First-principles data

reaction Ir(C2H4)2(acac)(g) + N2H4(g) → Ir(s) + 5/2 C2H4(g) + 2 HCN(g) + 2 CO(g) + 7/2 H2(g), acac: acetylacetonate / ωB97M-V with measured sublimation enthalpies (remark: this method missed its lab check) / ΔH(298 K) of reaction 3.64 eV
bare rutile SnO$_2$(110), ordered monolayer of the carboxylic acid C7HF5O2 (R-COOH → RCOO* + H*, R = pentafluorophenyl, H* on a surface anion) / BEEF-vdW on rev-vdW-DF2 geometries (remark: not checked against measurements; sensitive to the slab's thickness; a small difference, which magnifies errors) / ΔE$_{rxn}$ per additional molecule for a coverage change from 1.86 to 2.33 nm⁻² (exothermic if negative) -2.4 eV / ΔE$_{rxn}$ per additional molecule for a coverage change from 2.33 to 3.11 nm⁻² (exothermic if negative) -2.1 eV
orthorhombic Hf0.5Zr0.5O2(100) on amorphous SiO2, Hf atom (bonded to 6 O at 2.02 to 2.34 Å; 2.1 Å from the defect's centre; 6.3 Å into the orthorhombic Hf0.5Zr0.5O2 from the interface) at an O vacancy (charge -2; 5.9 Å into the orthorhombic Hf0.5Zr0.5O2 from the interface) in a stack / HSE06 ΔSCF (remark: atoms' shifts narrowly missed their lab check; one small model of the interface; the alloy is an ordered stand-in; the frozen core made Hf's shifts 21% too large in test molecules) / Hf 4f core-level shift (CLS) referenced to the same atom in the defect-free cell -1.16 eV
amorphous oxide of In and Zn in the atomic ratio 1:2, Zn atom (bonded to 4 O; 2.67 Å from the defect) at interstitial H (charge +1; as a hydroxyl; nearest metals Zn at 2.5 Å, Zn at 2.6 Å, Zn at 2.6 Å, Zn at 2.7 Å and Zn at 2.9 Å) / HSE06 on r²SCAN geometries (remark: such values missed their lab check; a learned potential made the glass) / ⁶⁷Zn quadrupole coupling constant (C_Q) 19.8 MHz
amorphous oxide of In and Zn in the atomic ratio 1:3, Zn atom (bonded to 4 O; 3.24 Å from the defect) at an O vacancy with one H 2.4 Å away (charge -1; as H on metal; the missing O was bonded to 1 In and 3 Zn; the metals nearest to the vacant site are In at 1.7 Å, Zn at 1.8 Å, Zn at 2.0 Å, Zn at 2.3 Å and In at 3.3 Å) / HSE06 on r²SCAN geometries (remark: such values missed their lab check; a learned potential made the glass; it may ionize in a larger cell; metals trap two of the electrons, and in HSE06 such forms are almost never as stable as charge +1; the sign means little, as η is near 1) / ⁶⁷Zn quadrupole coupling constant (C_Q) 12.3 MHz
monoclinic HfO$_2$, N-Ba pair (N$_\text{O}$–Ba$_\text{Hf}$), most stable geometry for each charge state / hybrid DFT (HSE06) (remark: not checked against measurements) / lowest principal value of the elastic dipole tensor for q = -1, E$_F$ = E$_{VBM}$ (positive = expansive) 21.7 eV / middle eigenvalue of the elastic dipole tensor, charge state -1, E$_F$ at the valence band maximum (positive for lattice expansion) 23.7 eV / largest principal value of the elastic dipole tensor in charge state -1 with the Fermi level at the VBM (positive for lattice expansion) 35.5 eV
InGaZnO$_4$ in the amorphous phase, Zn atom (bonded to 4 O; 3.81 Å from the defect) at an O vacancy with one H 2.6 Å away (charge -1; as H on metal; the missing O was bonded to 1 In, 1 Ga and 1 Zn; the metals nearest to the vacant site are In at 1.5 Å, Ga at 1.6 Å, Ga at 2.6 Å, Ga at 3.5 Å and Ga at 3.6 Å) / DFT (r2SCAN) (remark: such values missed their lab check; a learned potential made the glass; the structure isn't a minimum in HSE06; metals trap two of the electrons, and in HSE06 such forms are almost never as stable as charge +1) / ⁶⁷Zn quadrupole coupling constant (C_Q) -27.8 MHz / quadrupole asymmetry parameter η 0.24
initially clean Ge(100)-p(2×2) with buckled dimers after adsorption of 3.1 S atoms per nm², removal of one surface atom as GeS(g), cell area 1.28 nm² / r²SCAN+rVV10 (remark: not checked against measurements; a rebuilt layer, which a real surface needn't reach; an upper bound) / energy cost of removal at the easiest site found, with any ligands abstracted from the surface 3.01 eV
A-La$_2$O$_3$, N-Al pair (N$_\text{O}$–Al$_\text{La}$), charge 0, spin 1/2, on the O site with 6 La at a mean 2.73 Å, about Cs symmetry, nucleus: O with 4 La at 2.36 to 2.48 Å, 4.75 Å from the atom with the most spin / PBEsol on HSE06 geometries (remark: this charge is never the stable one) / Fermi contact hyperfine coupling a$_{iso}$ of ¹⁷O -8.30 MHz / ¹⁷O anisotropic hfi parameter (A∥ − a)/2 -4.89 MHz / ¹⁷O nuclear quadrupole coupling e²Qq/h -0.53 MHz / Voronoi spin population of the atom 0.032 electrons
parallel-plate capacitor of wurtzite-type AlN(0001) with both Pt(111) plates grounded, 8 cation planes thick, fcc Pt strained to fit the film, abrupt single-domain model, with 1/3 N removed and 1/3 O added for each outermost cation at its top interface, polarized toward the top interface, planes counted from the interface that the polarization points away from / r²SCAN+rVV10 (remark: not checked against measurements; an electrode reconstructed) / local cation–anion polar displacement normal to the interface at cation plane 7 0.57 angstrom
bixbyite In2O3 (Ia-3), Si on In's site next to Zn on In's site, charge +1, spin 1/2, on the In site with 6 O at a mean 2.19 Å and the In site with 6 O at a mean 2.19 Å, about C1 symmetry, nucleus: Zn with 5 O at 2.03 to 2.21 Å, part of the defect, 4.54 Å from the atom with the most spin / r²SCAN on HSE06 geometries (remark: a lower, rearranged state exists; the isotropic part lacks core polarization) / ⁶⁷Zn Fermi contact parameter a -0.74 MHz / ⁶⁷Zn dipolar hyperfine coupling T (A∥ = a$_{iso}$ + 2T) 0.13 MHz
the reaction TiCpCl2* → TiCpCl* + Cl* on Si-terminated TiSi(210) (axes b < c < a) / optB88-vdW//rev-vdW-DF2 (remark: this method puts whole depositions too far uphill) / energy change of the surface reaction, each species adsorbed on its own 0.28 eV
reaction Ru(CH3)Cp(CO)2* → Ru(CH3)Cp(CO)* + CO* on Ru(0001) precovered with 6.3 CH3 per nm², A = 1.59 nm² / harmonic transition-state theory on optB88-vdW//rev-vdW-DF2 (remark: the same calculation in rev-vdW-DF2 missed its lab check on clean surfaces' barriers; the layer rearranges into a higher form than its reference, and a lower one may exist; the search may have missed a lower arrangement of the layer; any barrier to entering the layer is left out; may be too fast, as any rise to the separated fragments isn't counted) / log10 of the reactive uptake coefficient at 300 °C, excluding site blocking by the layer 0.0
Mg-substituted BeO in the zinc blende structure, with a Mg cation site fraction of 25%, fully relaxed Be$_{36}$Mg$_{12}$O$_{48}$ supercell, one special quasi-random structure / DFT (r2SCAN) (remark: not checked against measurements) / energy difference from the wurtzite phase, E − E$_{wurtzite}$ 52.0 meV per formula unit
C on Ga's site with added H near the interface of Si3N4 on the polar faces of GaN, depth 3.7 Å in the GaN, Ga-polar (0001) face against Si$_3$N$_4$, interface 1 / HISS (remark: one site in one model; the passivant doesn't stay bonded at the defect; not checked against measurements) / binding energy of H relative to a free H atom (positive if bound), charge state +2 before and after binding 4.39 eV / binding energy of H relative to a free H atom (positive if bound), charge state +1 before and after binding 3.08 eV / energy released on binding a free H atom when E$_F$ lies at the top of the GaN valence band 4.39 eV / energy released on binding a free H atom with the Fermi level in the middle of the GaN band gap 3.58 eV
monoclinic ZrO$_2$ (P2$_1$/c), Ti-Sc pair (Ti$_\text{Zr}$–Sc$_\text{Zr}$), charge 0, spin 1/2, about C1 symmetry, nucleus: Zr with 7 O at 2.04 to 2.26 Å, 2.18 Å from the atom with the most spin / r²SCAN on HSE06 geometries (remark: a lower, rearranged state exists) / quadrupolar coupling constant of ⁹¹Zr 12.4 MHz / Voronoi spin population of the atom -0.013 electrons
wurtzite ZnO (P63mc), Ga on Zn's site next to a vacancy of Zn, net spin 2 μB at charge +1 and 1 μB at charge 0 / DD-r²SCAN + one-dimensional multiphonon theory with HSE06 coupling (remark: the carrier changes its orbital on the way; from an extrapolated curve; near or past the s-wave limit, so it only shows fast capture; such values missed their lab check badly, and real capture can be far faster) / direct nonradiative multiphonon hole capture cross section at room temperature, initial charge state 0 2.9e-14 cm²
otherwise H-covered AlN(0001), reaction GaCl(g) + NH2* → NH(GaHCl)* (insertion in a surface bond) at a surface Al atom, H on three top atoms in four, a neighbouring Al bears H, 1.00 nm² cell / r²SCAN+rVV10 (remark: the surface rearranged as it relaxed) / zero-point energy correction to the activation energy from the adsorbed state -0.19 eV / ZPE contribution to the saddle-point energy relative to the separated reactants -0.16 eV / ZPE correction to the adsorption energy of the unreacted adsorbed state 0.03 eV
amorphous In-Ga-Zn oxide (In:Ga:Zn = 1:1:4), Zn atom (bonded to 4 O at 1.86 to 2.07 Å), defect-free, quenched sample 6 / r²SCAN with semicore states (remark: such values missed their lab check; a learned potential made the glass) / ⁶⁷Zn quadrupole coupling constant (C_Q) 24.1 MHz
amorphous 2:1:3 indium-gallium-zinc oxide, Zn atom (with a share of the trapped electrons; neighbours O at 1.90 and 2.01 Å; nearest metal In at 2.55 Å; 1.17 Å from the defect) at an O vacancy (charge 0; the missing O was bonded to 1 In and 2 Zn; nearest metals Zn at 1.2 Å, In at 1.8 Å, Zn at 2.5 Å, Zn at 3.3 Å and Zn at 3.3 Å) / LAK on r²SCAN geometries (remark: such values missed their lab check; a learned potential made the glass) / ⁶⁷Zn quadrupole coupling constant (C_Q) 45.3 MHz / quadrupole asymmetry parameter η 0.57
clean GaAs(001)-c(4×4)β, strained by +3.0% in its plane, neutral In atom on Ga's site, 1.35 nm² cell / RPBE//r²SCAN+rVV10 (remark: r2SCAN+rVV10 missed its lab check) / segregation energy from the ninth to the third atomic layer (negative if favourable) -0.23 eV / layer-9-to-layer-5 segregation energy, counting atomic layers (negative means favourable) -0.04 eV / segregation energy from the ninth to the seventh atomic layer (negative if favorable) -0.04 eV
formation of Sn(SiHCl$_2$)Cl from SnCl$_2$ and SiHCl via gas-phase insertion / collision theory for hard spheres 5 Å across (remark: not checked against measurements; no saddle was found, and the real rate may be far lower; may be far slower at low pressure) / log10 of the upper-bound bimolecular rate constant in cm³/(molecule·s) at 100 °C (high-pressure limit) -9.5 / log10 of the upper-bound bimolecular rate constant in cm³/(molecule·s) at 200 °C (high-pressure limit) -9.4 / log10 of the upper-bound bimolecular rate constant in cm³/(molecule·s) at 300 °C (high-pressure limit) -9.4 / log10 of the upper-bound bimolecular rate constant in cm³/(molecule·s) at 400 °C (high-pressure limit) -9.4
tetragonal MoSi$_2$ (I4/mmm), interstitial O diffusion / PBEsol on rescaled r²SCAN geometries (remark: not checked against measurements) / migration energy for three-dimensional diffusion excluding zero-point energy 1.04 eV / migration energy E$_m$ for three-dimensional diffusion including r2SCAN ZPE 1.01 eV
gas-phase ion-pair formation e⁻ + RuH(hfac)(CO)2 → RuH(CO)2⁺ + hfac⁻ + e⁻, hfac: hexafluoroacetylacetonato / PBE0-D3(BJ)//ωB97X-D3(BJ) (remark: not checked against measurements) / thermochemical threshold E$_{th}$(0 K) 8.17 eV